{"compound": "MnB₂GeO₆", "space_group": "No. 148", "system": "boron-site tin, 1-in-8 replacement", "method": "r²SCAN+rVV10", "remark": "doubtful: the moment doesn't fit the electron count, so bands are partly filled on this k-mesh", "total magnetic moment per cell [μ_B]": 20.11, "highest spin moment of any atom [μ_B]": 4.378}
{"compound": "(100) PtRhW surface", "space_group": "No. 107", "system": "6.9 Å thick layer", "method": "DFT (PBEsol)", "work function φ [eV]": 4.7}
{"compound": "LiNbO3-type zinc metatitanate", "space_group": "No. 161", "system": "titanium-site iridium, 1-in-8 replacement", "method": "DFT (PBEsol)", "substitution energy [eV]": 7.8}
{"compound": "Ir₃V", "space_group": "No. 221", "system": "vanadium-site sodium, 1-in-8 replacement", "method": "DFT (PBEsol)", "substitution energy [eV]": 3.4}
{"compound": "InCu₄Mg", "space_group": "No. 216", "system": "indium-site aluminum, 1-in-4 replacement", "method": "DFT (r2SCAN)", "N(E) within ~0.4 eV of EF [states/eV per atom]": 0.385}
{"compound": "In₃Cu₂Au₃Pd", "space_group": "No. 189", "system": "neutral missing copper atom, 27-atom simulation cell", "method": "hybrid DFT (HSE06)", "N(E) within ~0.4 eV of EF [states/eV per atom]": 0.306}
{"compound": "Pt3Ni", "space_group": "R-3m", "system": "(11-20) surface, 5.4 Å film", "method": "SevenNet-l3i5 (machine-learned potential)", "surface energy [J/m2]": 1.7}
{"compound": "(112̄0) AuYSi surface", "space_group": "No. 187", "system": "10.7 Å thick layer", "method": "r²SCAN+SOC", "surface energy [J/m2]": 1.6}
{"compound": "perovskite gadolinium indate", "method": "DFT (r2SCAN)", "calculated electronic band gap [eV]": 3.3}
{"compound": "(112̄0) SnCdPb₂Te₄ surface", "space_group": "No. 160", "system": "4.5 Å thick layer", "method": "DFT (PBEsol)", "CBM depth below vacuum [eV]": 3.9}
{"compound": "(0001) tin ditelluride surface", "space_group": "No. 164", "system": "11.3 Å thick layer", "method": "optPBE-vdW", "N(E) within ~0.2 eV of EF [states/eV per atom]": 0.565}
{"compound": "BiPtCe", "space_group": "No. 216", "method": "PET-OMat-S (machine-learned potential)", "V/N [A^3/atom]": 27}